Simulation summary

| Formula | Case | Functional | Remark | Result |
|---|---|---|---|---|
| the asymmetric 61.9° grain boundary (1 -5 5)/(-7 -1 1) (Σ17) in CsCl-type OsAl | - | LAK + Landauer transport | the same calculation in r2SCAN missed its lab check on pure metals' clean boundaries; a form of nearly equal energy has another resistance | specific resistance 2.05 fΩ m²; mean electron reflection probability (incident from the (1 -5 5) grain) 73.6 %; mean electron reflection probability (incident from the (-7 -1 1) grain) 71.9 %; Landauer conductance per area 0.3552 ×10¹⁵ S/m² |
| initially bare monoclinic HfO2(-111), after replacing 6.9 O per nm² by S | reaction O(surface) + 1/2 S2(g) → S(surface) + 1/2 O2(g), 1.31 nm² cell | HSE06//r2SCAN+rVV10 | not checked against measurements; a rebuilt layer, which a real surface needn't reach | mean reaction energy (from zero up to this coverage) 1.90 eV |
| bare Cu(111) | reaction Ru(EtCp)2 → C14H17Ru* + H* (by C-H scission; Ru(EtCp)2 = bis(ethylcyclopentadienyl)ruthenium) at a full inhibitor layer of butylamine (bound by BuNH2 → C4H10N* + ½ H2; 6.1 per nm²), less one molecule per cell,, 1.48 nm² cell | rev-vdW-DF2//r2SCAN+rVV10 | not checked against measurements; an unconfirmed saddle | transition-state energy (relative to the separated reactants) 1.81 eV; activation barrier (from the adsorbed state) 2.49 eV; shift of the transition-state energy by the inhibitor (inhibited less uninhibited surface, each at its best site) 1.47 eV |
| amorphous In-Zn oxide (In:Zn = 1:3) | 54 Zn atoms, defect-free, quenched sample 4 | r2SCAN with semicore states | such values missed their lab check; a learned potential made the glass | mean size of the quadrupole coupling C_Q of ⁶⁷Zn (over all) 21.5 MHz; mean size of the quadrupole coupling C_Q of ⁶⁷Zn (over the 45 bonded to 4 O) 21.4 MHz; mean size of the quadrupole coupling C_Q of ⁶⁷Zn (over the 8 bonded to 5 O) 18.0 MHz |